lead cobalt protactinium oxide (PbCoPaO₅) [C2/c, #15]; DFT-HSE06; calculated bandgap: 2.75 eV
Cs2AgCl7 [I4/mmm]; DFT-HSE06; calculated bandgap: 1.65 eV
rubidium potassium chromium fluoride (RbK₂CrF₆) [P2₁/c, #14]; DFT-HSE06; calculated bandgap: 6.02 eV
alpha-Bi₂O₂(SeO₃); GW (G0W0 from r2SCAN); calculated bandgap: 4.60 eV
zinc gold telluride (Zn₂AuTe₃) [Cc, #9]; DFT-HSE06; calculated bandgap: 0.00 eV
hafnium titanium nitride (HfTi₅N₆) [C2/m, #12]; DFT-HSE06; calculated bandgap: 0.00 eV
magnesium gallium arsenide (Mg₂GaAs) [R-3m, #166]; DFT-HSE06; calculated bandgap: 0.00 eV
Pb2SnCl6 [P42/mnm]; r2SCAN+rVV10; calculated bandgap: 2.75 eV
iridium germanide (IrGe₄) [P3₁21, #152]; DFT-r2SCAN; calculated bandgap: 0.00 eV
calcium thorium bromide (CaThBr₆) [C2/m, #12]; r2SCAN+rVV10; calculated bandgap: 4.19 eV
silver zinc ruthenium fluoride (AgZnRuF₆) [P-31c, #163]; DFT-HSE06; calculated bandgap: 2.67 eV
Y₆GeSe₂S₃ [C2/m, #12]; DFT-HSE06; calculated bandgap: 0.00 eV